At the PBEsol+DMFT level, Fe5SiAs (P4/mmm, no. 123) shows a computed VBM–CBM gap of 0.00 eV.
At the mBEEF level, CaTa2O6 (P4/mmm, no. 123) (remark: doubtful) shows a CBM effective mass of 0.43 m0.
At the optB88-vdW level, antiperovskite Ca3SnO (Pm-3m, no. 221) (biaxial ε∥ = -0.75%, (111) plane) shows an energy relative to the unstrained structure of 1.262 meV/atom and an avg. in-plane stress (+ = tension) of -1.121 GPa.
According to LDA, CaLaRu2Sn2 (P4mm, no. 99) has an average volume per atom of 23.1 Å^3/atom.